When a Ge vacancy near the interface of SiO2 on Si0.5Ge0.5(001) strained to Si (4.9 Å into the Si0.5Ge0.5 from interface 2, at a site bonded to 2 Ge + 2 Si) is calculated with HSE06 (remark: one site in one model; this method missed its lab check), the isotropic 29Si hyperfine parameter at the most spin-polarized atom in charge state -3 is -304.2 MHz.
We ran HSE06 on Al-site Mn in sapphire (Al2O3) (charge +1, spin 3/2, about C3 symmetry, nucleus: Mn with 6 O at 1.87 to 1.92 Å, part of the defect and with the most spin) (remark: transition-metal guests' couplings missed their lab check; the orbital term is left out, and may be large) and found that its principal value of A(⁵⁵Mn) with the smallest absolute value is -120 MHz, its manganese-55 hyperfine tensor eigenvalue with the second-largest absolute value is -123 MHz, its strongest principal component of the manganese-55 hyperfine interaction is -123 MHz and its core-polarization (CP) term of the ⁵⁵Mn isotropic HFCC is -252 MHz.